Calculated properties

With HSE, we obtain for scheelite strontium tungstate a calculated direct band gap of 6.05 eV and a calculated E_g^SOC of 6.01 eV.
With HSE, we obtain for Ga5P3Te3 (Pc) a calculated direct band gap of 0.79 eV, a density of 5.00 g cm⁻³ and a formation energy ΔE_cp relative to the most competing phases of 36 meV per atom.
With HSE, we obtain for NaMgP (P4/nmm) a calculated direct band gap of 2.47 eV.
With HSE, we obtain for BaGd2Te4 (Pnma) a calculated direct band gap of 1.46 eV and a calculated E_g^SOC of 1.27 eV.
Calculations on BiInTe (Pnma) with HSE yield a calculated direct band gap of 1.06 eV and a calculated E_g^SOC of 0.49 eV.
Calculations on Rb2Pb2Te3 (Pnma) with HSE yield a calculated direct band gap of 1.66 eV and a calculated E_g^SOC of 1.11 eV.
Calculations on cadmium germanium phosphide chalcopyrite with r2SCAN+rVV10 yield a calculated direct band gap of 1.31 eV. In experiments on it, the band gap is 1.8 eV (0 K).
With HSE, we obtain for Zn4TeSe2S (I-42m) a calculated direct band gap of 2.33 eV, a calculated E_g^SOC of 2.19 eV, a density of 5.09 g cm⁻³ and a formation energy ΔE_cp relative to the most competing phases of 22 meV per atom.